Y2PBi (space group P4/nmm) / DFT-PBEsol / formation energy per atom -0.9 eV atom⁻¹